Computed values

TiVCN (R3m, rhombohedral)
functional: DFT-PBE
mean density of states in a window of roughly ±0.4 eV centred on EF: 0.445 states/eV per atom

Hf2Ti4C3N3 (Cm, monoclinic), iron substitutional on titanium (site 1 of 4), 25% Fe substitution
functional: DFT (LDA)
mean density of states in a window of roughly ±0.4 eV centred on EF: 0.382 states/eV per atom

Ba3SnTi2O9 (barium tin titanium oxide) (Cmm2, orthorhombic), neutral oxygen vacancy (next to 1 Sn and 1 Ti), supercell size: 30 atoms
functional: DFT-PBE
calculated width of the largest electronic gap close to EF: 1.698 eV
calculated highest occupied to lowest unoccupied eigenvalue gap: 1.698 eV

Al2GaF9 (aluminum gallium fluoride) (P-3m1, trigonal)
functional: DFT-PBEsol
density: 3.312 g/cm3
nearest-neighbor distance averaged over all atoms: 1.813 angstrom
cell length a: 5.180 angstrom
unit cell dimension c: 6.357 angstrom
Al–neighbour distance averaged over the 6 closest atoms: 1.808 angstrom
Ga–neighbour distance averaged over the 6 closest atoms: 1.883 angstrom